{"compound": "Zr2InAl", "space_group": "P4/mmm, no. 123", "method": "DFT (r2SCAN)", "remark": "metallic, and in good metals electrons carry most of the heat", "electronic thermal conductivity from the Wiedemann–Franz law at 300 K [W/mK]": 35, "bulk-to-shear modulus ratio": 1.84, "longitudinal speed of sound [km/s]": 5.24, "transverse acoustic velocity [km/s]": 2.94, "v_m [km/s]": 3.27, "Debye temperature (Θ_D) [K]": 356, "minimum lattice thermal conductivity κ_min [W/mK]": 0.82}
{"compound": "TiV5", "space_group": "P-1", "method": "DFT (r2SCAN)", "elastic stiffness C24 [GPa]": -0.1, "elastic stiffness C25 [GPa]": -0.4, "elastic stiffness C26 [GPa]": -16.1, "elastic stiffness C34 [GPa]": 0.8, "elastic stiffness C35 [GPa]": -1.1, "elastic stiffness C36 [GPa]": 5.8}
{"compound": "RbK3As2O5", "space_group": "Cm", "method": "DFT (r2SCAN)", "E_g (r2SCAN, no SOC) [eV]": 3.75}
{"compound": "MnSb2Se4", "space_group": "C2/m, no. 12", "method": "r2SCAN+rVV10", "absolute value of the spin moment μ_S at the Mn site (SOC included) [μB]": 4.34}
{"compound": "USbS", "space_group": "P4/nmm", "method": "DFT (r2SCAN)", "on-site magnetic moment m_U [μB]": 2.54, "on-site magnetic moment m_Sb [μB]": -0.04, "on-site magnetic moment m_S [μB]": -0.04}
{"compound": "Cs2NaTlI4", "space_group": "P2/m, no. 10", "method": "r2SCAN+rVV10", "occupied I 5p band centre relative to the VBM [eV]": -1.16}
{"compound": "LaY3S4", "space_group": "Pm-3m, no. 221", "method": "DFT (r2SCAN)", "closest La–S contact distance [angstrom]": 2.82, "closest Y–S contact distance [angstrom]": 2.82}
{"compound": "WMoRu6", "space_group": "P-6m2, no. 187", "method": "DFT (r2SCAN)", "average volume per atom [Å³ per atom]": 14.0}
{"compound": "V2FePd8", "space_group": "C2/m", "method": "DFT (r2SCAN)", "on-site magnetic moment m_V [μB]": -1.68, "on-site magnetic moment m_Fe [μB]": 3.51}
{"compound": "CaPt3Ga4", "space_group": "P4/mmm, no. 123", "method": "DFT (r2SCAN)", "number of electrons in occupied 5d states per Pt atom": 9.0, "Pt 5d-band center vs. E_F (occupied states) [eV]": -3.76, "number of electrons in occupied 4s states per Ga atom": 1.2, "Ga 4s-band center vs. E_F (occupied states) [eV]": -6.87, "number of electrons in occupied 4p states per Ga atom": 2.1, "Ga 4p-band center vs. E_F (occupied states) [eV]": -3.98}
{"compound": "Ca2PdP3", "space_group": "Fmmm, no. 69", "method": "DFT (r2SCAN)", "plasma energy ħω_p [eV]": 3.39, "rms electron group velocity at E_F [×10⁵ m/s]": 4.97, "λ × ρ_0 [×10⁻¹⁶ Ω m²]": 24.6, "lowest plasma frequency ω_p [eV]": 1.70, "maximum plasma frequency [eV]": 5.31, "ρλ along the most favorable axis [×10⁻¹⁶ Ω m²]": 10.9}
{"compound": "Rb5NbS4Cl2", "space_group": "Amm2, no. 38", "method": "r2SCAN+rVV10", "average Bader charge of Rb [e]": 0.84, "average Bader charge of Nb [e]": 1.96, "average Bader charge of S [e]": -1.11, "average Bader charge of Cl [e]": -0.86}